A surface Mo atom (bonded to 10 Mo, and to O of the adsorbate; 0.1 Å above the adsorbate-free surface's top heavy atom) beside the adsorbed product of the step CoCp(CO)2 → Co(C5H5)(CO)* + CO* on bare Mo(110) surface (adsorbed at an areal density of 0.89/nm²) was studied in RPBE ΔSCF on r²SCAN+rVV10 geometries (remark: its lab check passed, but had no case like this; the product may have lower forms), where its Mo 3d5/2 BE (vs. EF, one-point calibration to experiment) equals 227.84 eV and its Mo 3d5/2 relative binding energy (substrate line set to zero) equals -0.06 eV.